Simulation summary

formula & case & method & remark & surface segregation energy E$_{seg}$^surf relative to substitution in bulk Ir, solute on the Ir fracture surface (negative if bound) [eV] \\
\hline
Ti at the coincidence interface of Ir(111) with N-terminated WC-type TaN(0001) & one solute atom per 1.02 nm², matched at 16:13 surface cells, rotated by 13.9°, TaN strained by 2.7% and 2.7% & DFT (r2SCAN) & not checked against measurements; an idealized interface, with no sites tried inside the TaN; the fracture surfaces are metastable & -0.93 \\